Computed values

[HSE06-D3(BJ)//r²SCAN+rVV10] low-cristobalite SiO2(101) carrying 4.9 single (Q³) SiOH groups per 100 Å², reaction O-GaEt2* + N2O → O-GaEt(OEt)* + N2 (oxidant's insertion; following O-H* + GaEt3 → O-GaEt2* + C2H6; the grafted Ga is bonded to one O and one OH of the surface), simulation cell of area 1.63 nm² (remark: not checked against measurements): activation energy from the adsorbed state = 2.16 eV, ETS relative to the separated reactants = 1.92 eV, reverse barrier height measured from the adsorbed product state = 5.30 eV, overall barrier Eb (biggest climb from any state to a downstream state, up to and including desorption) = 2.16 eV
[r²SCAN+rVV10] otherwise Cl-covered Ge(001)-2×1, reaction SnCl2(g) → SnCl2* (addition to dangling bonds; the Sn atom bridges the two sites) at the two atoms of one dimer (bare Ge and bare Ge), 2.56 nm² cell (remark: this method missed its lab check on barriers; no saddle was found; the barrier from the intact adsorbed state is unknown): energy barrier measured from the start of the path = 0.00 eV